Task: estimate the GFN1-xTB (tight binding) result for PtPd7 (Cmmm) (+1.5% uniaxial strain along [001]).
Answer: mean atomic volume 16.0 A^3/atom

Task: estimate the BLYP+D3 result for Cu2CdSiS2Se2 (Fmm2).
Answer: effective mass of electrons 0.13 m_0

Task: estimate the PBEsol result for MgTaCo4Ga2 (P4/mmm).
Answer: magnetic moment 0.14 Bohr magnetons per atom

Task: estimate the PBEsol result for FeCo4AgGa2 (P4/mmm).
Answer: mean atomic volume 11.8 A^3/atom

Task: estimate the OFR2 result for CrFeSi2 (Fm-3m).
Answer: formation enthalpy -0.16 eV atom⁻¹

Task: estimate the PBEsol result for AgCd2AlSe4 (Cm).
Answer: theoretical minimum direct band gap 0.202 eV

Q: What does SevenNet-l3i5 (machine-learned potential) give for Ta4C5 (I4/m)?
A: The bulk modulus is 266 GPa.

Task: estimate the PBEsol result for Mn3Fe4Co (P2/m) (pressurized to 15 GPa).
Answer: near-Fermi-level density of states (DOS, window half-width ≈ 0.2 eV) 1.489 states/eV per atom, spin polarization ratio near the Fermi energy 24.62 % and largest atomic spin magnetic moment 2.030 μ_B

Q: What does r2SCAN give for Pb2ScNbO6 (C2/m)?
A: The mean atomic volume is 13.4 A^3/atom.

Task: estimate the MACE-MPA-0 (machine-learned potential) result for Au3Sb2 (Ibam).
Answer: mean atomic volume 23.5 A^3/atom

Q: What does r2SCAN give for Hf2Zr6ON (I4/mmm)?
A: The mean atomic volume is 18.7 A^3/atom.

Task: estimate the LDA result for SbPTe2S4 (P1) (at the lattice parameters of AsPTe2S4).
Answer: mh* (harmonic average over directions) 0.605 m_0